Computed values

monoclinic Y3Cu9Al2 (C2/m), v_Y^0 (18-fold site), 28-atom cell, from the pure elements by hybrid DFT (HSE06) (remark: doubtful: it includes the strain energy of another functional's geometry) => formation energy 3.30 eV
rhombohedral MgSc4AgZn2 (R-3m), (11-20) surface, 11.9 Å film by HSEsol => computed energy gap 0.00 eV
LiLa2FeO6 (R-3) by PBEsol+DMFT (remark: not the ground state) => largest long-lived d-shell local moment in the paramagnetic state 2.838 μ_B, max. d-shell μ_inst 3.106 μ_B
spinel cadmium aluminate by hybrid DFT (HSE06) => VRH shear modulus G 75.42 GPa, Young's modulus (Voigt–Reuss–Hill average) 200.7 GPa, c11 253.5 GPa, c12 169.5 GPa, c44 111.5 GPa, Hill-averaged Poisson ratio 0.331
Ta3IrRh2 (P4/mmm), (101) surface, 11.0 Å film by DFT (r2SCAN) => electron work function 4.32 eV
K2WO3S (P-1), P substituting for S, 1 in 4 by HISS => computed occupied-unoccupied gap 2.044 eV, total magnetic moment per cell 1 μ_B, largest atomic spin magnetic moment 0.455 μ_B
cubic dizirconium carbide, (001) surface, 4.7 Å film by DFT (PBEsol) => VBM depth below vacuum 3.64 eV
CaPdCd (Pnma), neutral Ca-on-Cd antisite, 24-atom cell by r2SCAN+D3(BJ) => density of states within about 0.4 eV of the Fermi energy 0.409 states/eV per atom
rhombohedral cobalt(III) selenide (Co2Se3) (R-3c), (0001) surface, 7.7 Å film by MS-PBEl => electron work function 5.24 eV
Rh2NiAl4 (R-3m), (0001) surface, 13.3 Å film by SevenNet-l3i5 (machine-learned potential) => surface energy γ 1.24 J/m2
rhombohedral Sc4Cu2GaAl (R-3m), Si_Al, 1 in 4 by r2SCAN+SOC (remark: doubtful: it includes the strain energy of another functional's geometry) => energy of substitution -0.66 eV
NbIr, (001) slab, about 10 Å thick, with V for the outermost Nb by rMS-RPBEl => density of states within about 0.2 eV of the Fermi energy 0.931 states/eV per atom